Crystal & Symmetry & Case & Functional & Remark & E$_f$ [eV] \\
\hline
BRu$_3$Ta & Pm$\bar{3}$m & neutral ruthenium self-interstitial (Ru$_{i}$), 40-atom cell, from the pure elements & PET-OMat-S (machine-learned potential) & - & 4.12 \\
Au$_3$Nb$_{13}$ & Pmmm & neutral niobium monovacancy (V$_{Nb}$) (site 4 of 6), 32-atom cell, Nb-rich & HSE06 & doubtful: it includes the strain energy of another functional's geometry & 3.28 \\
ordered Hf$_{0.25}$Zr$_{0.25}$Ti$_{0.5}$N & R$\bar{3}$m & neutral zirconium antisite on the titanium site (Zr$_{Ti}$), 32-atom cell, from the pure elements & SevenNet-0 (machine-learned potential) & - & 0.28 \\
Ba$_3$Si$_4$Zn$_4$ & Immm & neutral silicon antisite on the zinc site (Si$_{Zn}$) (4-fold site), 33-atom cell, from the pure elements & PBEsol & - & 0.40 \\
Pt$_2$Se$_{10}$Sn$_2$Ti & P3m1 & neutral tin monovacancy (V$_{Sn}$) (site 1 of 2), 45-atom cell, from the pure elements & PBEsol & doubtful: it includes the strain energy of another functional's geometry & 2.48 \\
At$_3$Cd & C2 & neutral astatine monovacancy (V$_{At}$) (site 2 of 4), 32-atom cell, Cd-rich & r2SCAN & - & 0.50 \\
ordered In$_{0.75}$Ga$_{0.25}$Te$_{0.375}$Se$_{0.625}$ & P3m1 & neutral selenium monovacancy (V$_{Se}$) (site 4 of 5), 48-atom cell, from the pure elements & rVV10 & - & 2.27 \\
Cd2HgSe3 & Cm & neutral Cu interstitial, 30-atom cell, from the pure elements & TM & doubtful: it includes the strain energy of another functional's geometry & 1.44 \\
BiIn$_2$Pd$_8$ & P4/mmm & neutral indium monovacancy (V$_{In}$), 33-atom cell, from the pure elements & N12 & doubtful: it includes the strain energy of another functional's geometry & 3.86 \\
NaHCN$_2$ & Pbcm & neutral nitrogen monovacancy (V$_{N}$) (3-fold site), 40-atom cell, from the pure elements & r2SCAN+rVV10 & - & 3.14 \\
CuKSe & P6$_3$/mmc & neutral potassium self-interstitial (K$_{i}$), 24-atom cell, from the pure elements & HSE06 & doubtful: it includes the strain energy of another functional's geometry & 3.44 \\
Ga$_2$Ge$_2$La & P$\bar{3}$m1 & neutral germanium self-interstitial (Ge$_{i}$), 30-atom cell, from the pure elements & HSE06 & doubtful: it includes the strain energy of another functional's geometry & 1.15 \\
As$_4$La$_2$MgPd$_3$ & P$\bar{4}$m2 & neutral palladium monovacancy (V$_{Pd}$) (4-fold site), 40-atom cell, from the pure elements & HSE06 & doubtful: it includes the strain energy of another functional's geometry & 1.59 \\
AgHfInS$_4$ & Imma & neutral hafnium monovacancy (V$_{Hf}$), 56-atom cell, from the pure elements & SevenNet-l3i5 (machine-learned potential) & - & 7.22 \\
FeHfIrTi & F$\bar{4}$3m & neutral hafnium antisite on the iridium site (Hf$_{Ir}$), 32-atom cell, from the pure elements & PBEsol & - & 3.02 \\
BaIn$_2$Te$_4$ & I422 & neutral tellurium monovacancy (V$_{Te}$), 28-atom cell, from the pure elements & MACE-MPA-0 (machine-learned potential) & - & 1.72 \\